Calculated properties

r2SCAN run on (211)-oriented cubic Mn3Co4Al surface (Im-3m, #229) finished: electron work function = 4.21 eV
r2SCAN run on (0001)-oriented rhombohedral CuNiO3 surface (R-3, #148) finished: electron work function = 6.01 eV
r2SCAN run on (130)-oriented orthorhombic LaCoGe2 surface (Cmcm, #63) finished: electron work function = 4.10 eV
PBEsol run on (213)-oriented tetragonal Nb2Fe surface (I4/mmm, #139) finished: electron work function = 3.90 eV
r2SCAN run on (130)-oriented orthorhombic ZrFe4Si2 surface (Pnnm, #58) finished: electron work function = 4.37 eV
r2SCAN run on (001)-oriented tetragonal KCo2Ge2 surface (I4/mmm, #139) finished: electron work function = 1.27 eV
r2SCAN run on (010)-oriented orthorhombic HfPtCu surface (Cmcm, #63) finished: electron work function = 4.52 eV
r2SCAN run on (021)-oriented orthorhombic Ba3Mg2In3 surface (Cmcm, #63) finished: electron work function = 2.62 eV
r2SCAN run on (111)-oriented tetragonal CaNi4Ga2 surface (P4_2/mnm, #136), spin-unpolarized finished: electron work function = 3.61 eV
r2SCAN run on MgZrCu4 (F-43m), (110) surface finished: electron work function = 4.28 eV
r2SCAN run on (100)-oriented cubic CaMgCu4 surface (F-43m, #216) finished: electron work function = 3.67 eV
PBEsol run on (110)-oriented half-Heusler TiIrAs surface finished: electron work function = 4.22 eV
r2SCAN run on (130)-oriented hollandite-type KRu4O8 surface finished: electron work function = 5.11 eV
PBEsol run on ZrTa2N2 (P63/mmc), (0001) surface finished: electron work function = 3.80 eV
r2SCAN run on (110)-oriented tetragonal Fe3RhAl4 surface (P4/mmm, #123) finished: electron work function = 4.67 eV
r2SCAN run on (101)-oriented tetragonal HfPd6Ga surface (P4/mmm, #123) finished: electron work function = 4.58 eV
r2SCAN run on (20-25)-oriented rhombohedral Th2Mn3Al surface (R-3m, #166) finished: electron work function = 3.44 eV
r2SCAN+rVV10 run on (0001)-oriented trigonal CoTe2 surface (P-3m1, #164), spin-unpolarized finished: electron work function = 5.11 eV
r2SCAN run on W4Mo (I4/m), (121) surface finished: electron work function = 4.81 eV
r2SCAN run on HfTi10MnB24 (Cmmm), (223) surface finished: electron work function = 4.44 eV
r2SCAN run on (311)-oriented orthorhombic FeNi2 surface (Cmmm, #65) finished: electron work function = 4.98 eV
r2SCAN run on (120)-oriented tetragonal WTc4 surface (I4/m, #87) finished: electron work function = 4.24 eV
r2SCAN run on (10-10)-oriented hexagonal HfTi2Ni9 surface (P6_3/mmc, #194), spin-unpolarized finished: electron work function = 4.94 eV
r2SCAN run on (010)-oriented orthorhombic NaIn3 surface (Pnma, #62) finished: electron work function = 3.70 eV
r2SCAN run on (112)-oriented orthorhombic SrNi5P3 surface (Cmcm, #63), spin-unpolarized finished: electron work function = 4.14 eV
r2SCAN run on (131)-oriented orthorhombic Mn2PdPt surface (Cmmm, #65) finished: electron work function = 4.36 eV
r2SCAN run on Li2Co (R-3m), (11-20) surface finished: electron work function = 2.80 eV
r2SCAN run on (101)-oriented orthorhombic Rb2Au3In surface (Pmma, #51) finished: electron work function = 2.29 eV
r2SCAN run on (103)-oriented tetragonal LuCo surface (I4_1/amd, #141) finished: electron work function = 3.34 eV
r2SCAN run on Y6Rh5Cu (Cmmm), (332) surface finished: electron work function = 3.07 eV
r2SCAN run on Mn3Co (P4/mmm), (112) surface finished: electron work function = 4.07 eV
r2SCAN run on MnRu2Al3 (P-3m1), (11-20) surface finished: electron work function = 4.68 eV